Simulation summary

According to DFT-r2SCAN, Ag4Mg2Sr (I4/mmm) (uniaxial strain ∥ [110]: +3%, transverse dimensions constant) has a mean distance to the nearest neighbour of 2.880 Å, a shortest distance from Ag to its first shell of neighbours of 2.826 Å and a longest distance from Ag to its first shell of neighbours of 3.503 Å.
According to DFT-PBEsol, MoPt5 (P4/mmm) (on the lattice of CrPt5) has a mean distance to the nearest neighbour of 2.702 Å and a mean distance from the Mo site to its 12 nearest neighbours of 2.699 Å.
According to DFT-r2SCAN, SnCo2 (P63/mmc) (lattice parameters set to Co2Ge values) has a mean distance to the nearest neighbour of 2.347 Å and a mean distance from the Sn site to its 11 nearest neighbours of 2.489 Å.
At the r2SCAN+rVV10 level, PtNi2Te3Se3 (R3) (on the lattice of PtPd2Te3Se3) shows a mean distance to the nearest neighbour of 2.538 Å and a mean distance from the Ni site to its 6 nearest neighbours of 2.540 Å.
According to DFT-r2SCAN, ordered CdPbSb0.5P0.5As (P1) (lattice parameters set to Mg2Pb2SbPAs2 values) has a mean distance to the nearest neighbour of 2.638 Å and a mean distance from the Cd site to its 4 nearest neighbours of 2.664 Å.
At the DFT-r2SCAN level, TiAgCuAl (F-43m) (on the lattice of ScAgCuAl) shows a mean distance to the nearest neighbour of 2.762 Å and a mean distance from the Ti site to its 8 nearest neighbours of 2.762 Å.
At the DFT-r2SCAN level, NiTa (Pm-3m) (lattice parameters set to TaCu values) shows a mean distance to the nearest neighbour of 2.682 Å and a mean distance from the Ni site to its 8 nearest neighbours of 2.682 Å.
According to r2SCAN+D3(BJ), V2MoTe6 (C2/m) (+1.5% uniaxial strain along [100], other dimensions held) has a mean distance to the nearest neighbour of 2.625 Å, a shortest distance from Te to its first shell of neighbours of 2.544 Å and a longest distance from Te to its first shell of neighbours of 2.834 Å.
At the DFT-r2SCAN level, Ni4PtCo4 (I4/mmm) (uniaxial strain ∥ [100]: +2.4%, transverse dimensions constant) shows a mean distance to the nearest neighbour of 2.443 Å, a shortest distance from Ni to its first shell of neighbours of 2.447 Å and a longest distance from Ni to its first shell of neighbours of 2.662 Å.
According to DFT-r2SCAN, NiPt2Ta (I4/mmm) (uniaxial strain ∥ [001]: +3%, transverse dimensions constant) has a mean distance to the nearest neighbour of 2.728 Å, a shortest distance from Ni to its first shell of neighbours of 2.728 Å and a longest distance from Ni to its first shell of neighbours of 2.785 Å.
According to DFT-r2SCAN, Al2In3B3P8 (P222) (+2% (010) biaxial strain, out-of-plane dimension fixed) has a mean distance to the nearest neighbour of 2.207 Å, a shortest distance from P to its first shell of neighbours of 2.038 Å and a longest distance from P to its first shell of neighbours of 2.504 Å.
At the DFT-HSE06 level, HAlSeO5 (C2/c) (lattice parameters set to HAlSO5 values) shows a mean distance to the nearest neighbour of 1.484 Å and a mean distance from the Se site to its 4 nearest neighbours of 1.621 Å.
According to DFT-PBEsol, LiBaSi (P63/mmc) (lattice parameters set to BaZnSi values) has a mean distance to the nearest neighbour of 2.812 Å and a mean distance from the Li site to its 3 nearest neighbours of 2.483 Å.
At the DFT-r2SCAN level, PrAg7O12 (Im-3) (+2.25% uniaxial strain along [110], other dimensions held) shows a mean distance to the nearest neighbour of 2.094 Å, a shortest distance from Pr to its first shell of neighbours of 2.707 Å and a longest distance from Pr to its first shell of neighbours of 2.749 Å.
According to DFT-PBEsol, PbCoMgLi (F-43m) (lattice parameters set to LiMgPtPb values) has a mean distance to the nearest neighbour of 2.843 Å and a mean distance from the Co site to its 8 nearest neighbours of 2.843 Å.
According to DFT-HSE06, indium vanadate (I41/a) (+4.5% [100]/[001] shear strain) has a mean distance to the nearest neighbour of 1.795 Å, a shortest distance from V to its first shell of neighbours of 1.709 Å and a longest distance from V to its first shell of neighbours of 1.728 Å.
At the DFT-r2SCAN level, Cr3Si-type Nb3Si (+2.4% (111) biaxial strain, out-of-plane dimension fixed) shows a mean distance to the nearest neighbour of 2.664 Å, a shortest distance from Nb to its first shell of neighbours of 2.589 Å and a longest distance from Nb to its first shell of neighbours of 3.232 Å.
According to DFT-HSE06, Ba2LaNbO6 (C2/m) (+1.5% shear strain between [010] and [100]) has a mean distance to the nearest neighbour of 2.171 Å, a shortest distance from Ba to its first shell of neighbours of 2.690 Å and a longest distance from Ba to its first shell of neighbours of 2.883 Å.
According to DFT-HSE06, Al2SSeTe (Cm) (on the lattice of Ga2SSeTe) has a mean distance to the nearest neighbour of 2.365 Å and a mean distance from the Al site to its 4 nearest neighbours of 2.441 Å.
According to DFT-r2SCAN, GeBi3O7 (C2221) (lattice parameters set to SnBi3O7 values) has a mean distance to the nearest neighbour of 2.100 Å and a mean distance from the Ge site to its 6 nearest neighbours of 1.968 Å.
At the DFT-r2SCAN level, BaSrAgCuO4 (Pmmm) (+2.4% shear strain between [100] and [001]) shows a mean distance to the nearest neighbour of 2.147 Å, a shortest distance from Ag to its first shell of neighbours of 2.194 Å and a longest distance from Ag to its first shell of neighbours of 2.194 Å.
At the DFT-PBEsol level, In2AlCu3Ir6 (C2/m) (lattice parameters set to Ag6Cu3AlIn2 values) shows a mean distance to the nearest neighbour of 2.698 Å and a mean distance from the Ir site to its 12 nearest neighbours of 2.828 Å.
At the DFT-PBEsol level, Pt5Yb (Cm) (+2% (001) biaxial strain, out-of-plane dimension fixed) shows a mean distance to the nearest neighbour of 2.737 Å, a shortest distance from Pt to its first shell of neighbours of 2.623 Å and a longest distance from Pt to its first shell of neighbours of 3.280 Å.
At the DFT-PBEsol level, SnTiBa2O6 (Fm-3m) (-2.25% (001) biaxial strain, out-of-plane dimension fixed) shows a mean distance to the nearest neighbour of 2.120 Å, a shortest distance from Sn to its first shell of neighbours of 2.030 Å and a longest distance from Sn to its first shell of neighbours of 2.074 Å.
According to DFT-r2SCAN, Mo11Cr (Cmmm) (on the lattice of V11Cr) has a mean distance to the nearest neighbour of 2.543 Å and a mean distance from the Mo site to its first shell of neighbours of 2.690 Å.
According to DFT-r2SCAN, Pb3Ti5 (P63/mcm) (lattice parameters set to Ti5Sn3 values) has a mean distance to the nearest neighbour of 2.738 Å and a mean distance from the Pb site to its 11 nearest neighbours of 2.928 Å.
At the DFT-r2SCAN level, LuYSb (P4/nmm) (lattice parameters set to YScSb values) shows a mean distance to the nearest neighbour of 3.061 Å and a mean distance from the Lu site to its 8 nearest neighbours of 3.101 Å.
At the DFT-PBEsol level, AlGa5N3As3 (Cm) (lattice parameters set to Ga5AlN3P3 values) shows a mean distance to the nearest neighbour of 2.066 Å and a mean distance from the As site to its 4 nearest neighbours of 2.338 Å.
At the DFT-r2SCAN level, Ru2La3Si3 (C2/m) (lattice parameters set to La3Ru2Ge3 values) shows a mean distance to the nearest neighbour of 2.683 Å and a mean distance from the Si site to its first shell of neighbours of 3.126 Å.
At the DFT-r2SCAN level, Co5Fe (Cmmm) (on the lattice of Cu5Fe) shows a mean distance to the nearest neighbour of 2.502 Å and a mean distance from the Co site to its 12 nearest neighbours of 2.543 Å.
At the DFT-PBEsol level, CoIr5 (Amm2) (magnetic ordering: 90° spiral) shows a mean distance to the nearest neighbour of 2.649 Å.
At the DFT-r2SCAN level, NiAl3Co4 (Immm) (lattice parameters set to Co4Pt3Ni values) shows a mean distance to the nearest neighbour of 2.555 Å and a mean distance from the Al site to its 12 nearest neighbours of 2.629 Å.